Simulation summary

[r2SCAN] Sr4Nb5O15 (C2/m): resistivity times mean free path along worst axis = 22.7 ×10⁻¹⁶ Ω m²
[r2SCAN+rVV10] CuIn2Se3S (P1): resistivity times mean free path along worst axis = 27.4 ×10⁻¹⁶ Ω m²
[r2SCAN+rVV10] La4CBi2 (I4/mmm): resistivity times mean free path along worst axis = 27.4 ×10⁻¹⁶ Ω m²
[r2SCAN] Mg2Pd3In (P-3m1): resistivity times mean free path along worst axis = 9.55 ×10⁻¹⁶ Ω m²
[r2SCAN] Ag4Zn8Al (Pmm2): resistivity times mean free path along worst axis = 18.3 ×10⁻¹⁶ Ω m²
[r2SCAN] Ca2MgPt4Zn3 intermetallic (P-4m2): resistivity times mean free path along worst axis = 20.7 ×10⁻¹⁶ Ω m²
[r2SCAN] Li2Mg6Au intermetallic (P-3m1): resistivity times mean free path along worst axis = 14.6 ×10⁻¹⁶ Ω m²
[r2SCAN] Sr5Zn2Al intermetallic (I4/mcm): resistivity times mean free path along worst axis = 85.8 ×10⁻¹⁶ Ω m², spin polarisation of current = 22 %